Calculations on a Si substitutional on In (SiIn) (site 2 of 2) in tetragonal In2GaAlN4 [#82] (1 in 8) with PET-MAD-S 1.6 (machine-learned potential) yield a substitution energy E_sub of -2.1 eV. With PBE+D3(BJ), we obtain for a Ga substitutional on Ta (GaTa) in hexagonal WTaS2Se2 [#187] (1 in 4) a substitution energy E_sub of 3.7 eV. Calculations on a Sb substitutional on Ta (SbTa) in orthorhombic TiTaO4 [#65] (under -1% of biaxial strain in the (100) plane ({110} on the underlying tetragonal axes), 1 in 4) with MACE-MPA-0 (machine-learned potential) yield a substitution energy E_sub of 4.4 eV. Calculations on a Ga substitutional on C (GaC) in trigonal Cs2PdC2 [#164] (1 in 12) with GGA-PBE (remark: doubtful: it includes the strain energy of another functional's geometry) yield a substitution energy E_sub of 2.5 eV. With GGA-PBEsol, we obtain for an As substitutional on Ge (AsGe) (2-fold site) in orthorhombic SnSi3C2Ge2 [#25] (under +3% of biaxial strain in the (001) plane (on the ordered crystal's own axes), 1 in 8) a substitution energy E_sub of -0.2 eV. Calculations on a Ga substitutional on Zn (GaZn) in rhombohedral ordered Mg0.5Zn0.5Se [#160] (1 in 7) with GGA-PBE yield a substitution energy E_sub of 1.1 eV. With GGA-PBEsol, we obtain for a Sb substitutional on W (Sb_W) in orthorhombic VWN2 [#25] (1 in 8) a substitution energy E_sub of 4.5 eV. With GGA-PBEsol, we obtain for a N substitutional on O (NO) (site 1 of 3) in trigonal ScLuAl2O6 [#164] (1 in 18) (remark: doubtful: it includes the strain energy of another functional's geometry) a substitution energy E_sub of 5.5 eV. Calculations on a substitutional vanadium atom in cubic tantalum metal (Ta) [#229] (1 in 32) with GGA-PBEsol yield a substitution energy E_sub of 0.2 eV. Calculations on Bi substituting for Cr in CrMn2Te3 [P-1] (1 in 4) with GGA-PBEsol yield a substitution energy E_sub of 1.0 eV. Calculations on a Br substitutional on S (BrS) in monoclinic Zr2O2TeS [#4] (1 in 4) with GGA-PBE yield a substitution energy E_sub of 1.2 eV. Calculations on a Sn substitutional on Pb (SnPb) in orthorhombic ScPb2TaO6 [#25] (1 in 8) with r2SCAN+rVV10 yield a substitution energy E_sub of 0.3 eV.